First-principles data

Crystal	Space group	System	Functional	Remark	Result	experimental value
RuCo₂Ni	P4/mmm	-	PBEsol	-	bulk elastic modulus 241 GPa	-
calcium metagermanate wollastonite	-	-	WC	doubtful: it includes the strain energy of another functional's geometry	formation energy from the elements -2.34 eV/atom	formation enthalpy -1285.3 kJ/mol (triclinic, 298 K)
NaLi₃Ru₄O₈	C2/m	-	r2SCAN	-	formation energy from the elements -1.38 eV/atom	-
(010)-oriented CdZn₄Se₂Te₃ surface	Cm	4.2 Å thick film	r2SCAN	-	VBM depth below vacuum 5.77 eV	-
Ni (nickel)	R3̄m	(0001) face, 12.0 Å thick film	PBEsol	-	surface energy per unit area 2.26 J m-2	Ni (Fm-3m): mean surface energy 1.94 J/m² (at melting point, in vacuum, zero creep)
Mg2ZnS2Se	Cmc21	Ga substituting for Zn, 1 in 8	BLYP	doubtful: the moment doesn't fit the electron count, so bands are partly filled on this k-mesh	net spin magnetization integrated over the cell 0.544 μ_B; highest spin magnetic moment among all atomic sites 0.167 μ_B	-
(001)-oriented HfPdAu₂ surface	Pmmn	20.0 Å thick film	BLYP	-	computed band gap 0.00 eV	-
PdAg₂GaF₆	P1̄	-	PBEsol	-	bulk elastic modulus 65 GPa	-